Simulation summary

| Crystal | System | Functional | Remark | Result |
|---|---|---|---|---|
| amorphous InGaZnO_x (In/Ga/Zn molar ratio 4/1/1) | Zn atom (bonded to 5 O; 3.37 Å from the defect) at interstitial H (charge +1; as a hydroxyl; nearest metals Zn at 2.4 Å, In at 2.5 Å, In at 2.6 Å, In at 2.7 Å and In at 2.7 Å) | LAK on r2SCAN geometries | such values missed their lab check; a learned potential made the glass | ⁶⁷Zn quadrupole coupling C_Q (eQV_zz/h) 41.5 MHz |
| amorphous Ga-Zn oxide (Ga:Zn = 1:5) | Zn atom (bonded to 4 O; 3.73 Å from the defect) at an O vacancy (charge 0; the missing O was bonded to 4 Zn; nearest metals Zn at 1.5 Å, Zn at 1.6 Å, Zn at 2.3 Å, Zn at 2.4 Å and Zn at 3.6 Å) | LAK on r2SCAN geometries | such values missed their lab check; a learned potential made the glass | ⁶⁷Zn quadrupole coupling C_Q (eQV_zz/h) 16.7 MHz |
| amorphous In-Ga-Zn oxide (In:Ga:Zn = 1:3:2) | Zn atom (bonded to 4 O; 3.05 Å from the defect) at interstitial H (charge -1; as H on metal; nearest metals Zn at 1.8 Å, In at 1.8 Å, Ga at 2.6 Å, Zn at 2.9 Å and Zn at 3.0 Å) | HSE06 on r2SCAN geometries | such values missed their lab check; a learned potential made the glass; usually not the lowest form at this charge | ⁶⁷Zn quadrupole coupling C_Q (eQV_zz/h) 31.4 MHz |
| low-density amorphous InGaZnO4 (4.75 g/cm³) | Zn atom (bonded to 4 O at 1.89 to 2.04 Å), no defects, quench #5 | HSE06 on r2SCAN geometries | such values missed their lab check; a learned potential made the glass | ⁶⁷Zn quadrupole coupling C_Q (eQV_zz/h) 21.2 MHz |
| amorphous InGaZnO_x (In/Ga/Zn molar ratio 5/1/6) | Zn atom (bonded to 4 O; 3.54 Å from the defect) at an O vacancy holding one H (charge -1; as H on metal; the missing O was bonded to 2 In and 2 Zn; nearest metals Zn at 1.8 Å, In at 2.0 Å, Zn at 2.3 Å, In at 2.7 Å and In at 3.7 Å) | LAK on r2SCAN geometries | such values missed their lab check; a learned potential made the glass; it may ionize in a larger cell; metals trap two of the electrons, and in HSE06 such forms are almost never as stable as charge +1 | ⁶⁷Zn quadrupole coupling C_Q (eQV_zz/h) 13.6 MHz |
| amorphous InGaZnO_x (In/Ga/Zn molar ratio 3/1/1) | Zn atom (bonded to 4 O at 1.95 to 2.13 Å), no defects, quench #1 | DFT (r2SCAN) | such values missed their lab check; a learned potential made the glass | ⁶⁷Zn quadrupole coupling C_Q (eQV_zz/h) 25.0 MHz; EFG asymmetry parameter η 0.58 |
| amorphous InGaZnO_x (In/Ga/Zn molar ratio 4/2/3) | Zn atom (bonded to 4 O at 1.87 to 2.29 Å), no defects, quench #5 | r2SCAN with semicore states | such values missed their lab check; a learned potential made the glass | ⁶⁷Zn quadrupole coupling C_Q (eQV_zz/h) -37.5 MHz |
| amorphous InGaZnO_x (In/Ga/Zn molar ratio 2/1/1) | Zn atom (bonded to 4 O; 3.56 Å from the defect) at an O vacancy (charge +2; the missing O was bonded to 2 In, 1 Ga and 1 Zn; nearest metals Zn at 2.2 Å, Ga at 2.4 Å, In at 2.4 Å, In at 2.6 Å and Zn at 3.5 Å) | DFT (r2SCAN) | such values missed their lab check; a learned potential made the glass | ⁶⁷Zn quadrupole coupling C_Q (eQV_zz/h) -19.3 MHz; EFG asymmetry parameter η 0.56 |
| amorphous In-Ga-Zn oxide (In:Ga:Zn = 3:1:2) | Zn atom (neighbours O at 1.96, 1.97 and 1.99 Å; H at 1.70 Å; nearest metal Ga at 2.98 Å; 1.7 Å from the defect) at an O vacancy holding two H (charge +2; as one H on metal and a hydroxyl; the missing O was bonded to 1 In, 1 Ga and 2 Zn; nearest metals Zn at 1.7 Å, Ga at 2.0 Å, Zn at 2.1 Å, In at 3.0 Å and Ga at 3.4 Å) | HSE06 on r2SCAN geometries | such values missed their lab check; a learned potential made the glass; includes a lasting rearrangement of the glass | ⁶⁷Zn quadrupole coupling C_Q (eQV_zz/h) -5.6 MHz; EFG asymmetry parameter η 0.62 |
| amorphous In-Ga-Zn oxide (In:Ga:Zn = 5:1:3) | Zn atom (bonded to 4 O; 3.87 Å from the defect) at an O vacancy holding two H (charge 0; as two H on metals; the missing O was bonded to 2 In and 1 Zn; nearest metals In at 2.1 Å, In at 2.1 Å, Zn at 2.2 Å, In at 3.2 Å and Zn at 3.2 Å) | DFT (r2SCAN) | such values missed their lab check; a learned potential made the glass | ⁶⁷Zn quadrupole coupling C_Q (eQV_zz/h) -30.2 MHz; EFG asymmetry parameter η 0.53 |
| amorphous InGaZnO_x (In/Ga/Zn molar ratio 1/2/1) | Zn atom (bonded to 4 O; 3.34 Å from the defect) at interstitial H (charge -1; as a hydroxyl; nearest metals Ga at 2.3 Å, In at 2.5 Å, Ga at 2.6 Å, In at 2.8 Å and Ga at 2.9 Å) | LAK on r2SCAN geometries | such values missed their lab check; a learned potential made the glass; it may ionize in a larger cell; metals trap two of the electrons, and in HSE06 such forms are almost never as stable as charge +1; includes a lasting rearrangement of the glass | ⁶⁷Zn quadrupole coupling C_Q (eQV_zz/h) 20.3 MHz |
| amorphous InGaZnO_x (In/Ga/Zn molar ratio 1/1/4) | Zn atom (bonded to 4 O; 2.87 Å from the defect) at interstitial H (charge -1; as H on metal; nearest metals Zn at 1.6 Å, Zn at 1.7 Å, Zn at 2.9 Å, Ga at 3.2 Å and In at 3.5 Å) | HSE06 on r2SCAN geometries | such values missed their lab check; a learned potential made the glass; usually not the lowest form at this charge; includes a lasting rearrangement of the glass | ⁶⁷Zn quadrupole coupling C_Q (eQV_zz/h) -36.4 MHz |